Mn4Mg3Si4 (space group Immm, no. 71), elements: Mn and Si by DFT-r2SCAN -> minimum Mn/Si site-exchange energy 1.21 eV